First-principles data

compound & space group & system & theory & remark & result \\
\hline
ScAu3O6 & P-1, No. 2 & lead incorporated on the gold sublattice (site 2 of 3), Pb doping level: 4.76% & HSE06 hybrid DFT & - & computed occupied-unoccupied gap 1.192 eV; net spin magnetisation per cell 1 μ_B; highest spin moment of any atom 0.153 μ_B \\
CaOF & C2/m, No. 12 & chlorine incorporated on the oxygen sublattice, site fraction 1/8 & rMS-RPBEl & - & computed occupied-unoccupied gap 1.559 eV \\
GdP5 & P2_1/m, No. 11 & calcium incorporated on the gadolinium sublattice, site fraction 1/6 & r2SCAN meta-GGA & - & computed occupied-unoccupied gap 0.000 eV \\
Zr2Sn2S3Se5 & P3m1, No. 156 & neutral tin-on-sulfur antisite defect (site 3 of 3), 36-site supercell & AK13 & doubtful: the moment doesn't fit the electron count, so bands are partly filled on this k-mesh & computed occupied-unoccupied gap 0.000 eV \\
In4BiTe2 & I4_1/amd, No. 141 & chlorine incorporated on the tellurium sublattice, site fraction 1/8 & HSE06 hybrid DFT & - & computed occupied-unoccupied gap 0.000 eV \\
FeAl2 & Fddd, No. 70 & - & HSE06 hybrid DFT & - & computed occupied-unoccupied gap 0.785 eV \\
Cd3Zn2S3Te2 & Cm, No. 8 & - & SOGGA & - & computed occupied-unoccupied gap 0.000 eV \\
AgSeF5 & Cc, No. 9 & neutral selenium-on-silver antisite defect, 28-site supercell & SCAN0 & - & computed occupied-unoccupied gap 3.796 eV; net spin magnetisation per cell 3 μ_B; highest spin moment of any atom 1.797 μ_B \\
ordered RuAs1.5P0.5 & Pm, No. 6 & cobalt incorporated on the ruthenium sublattice (next to 5 As and 1 P), site fraction 1/8 & DFT (PBEsol) & doubtful: the moment doesn't fit the electron count, so bands are partly filled on this k-mesh & computed occupied-unoccupied gap 0.000 eV \\
Rb2LaBiS4 & P2/m, No. 10 & titanium incorporated on the lanthanum sublattice, site fraction 1/4 & HISS & - & computed occupied-unoccupied gap 2.772 eV; net spin magnetisation per cell 1 μ_B; highest spin moment of any atom 0.922 μ_B \\
MgZn6O7 & R3m, No. 160 & aluminum incorporated on the zinc sublattice (site 2 of 6), Al doping level: 16.7% & HSE06 hybrid DFT & - & computed occupied-unoccupied gap 0.000 eV \\
Cu2InGaTe4 & I-42m, No. 121 & germanium incorporated on the gallium sublattice, site fraction 1/4 & HSE06 hybrid DFT & - & computed occupied-unoccupied gap 0.000 eV \\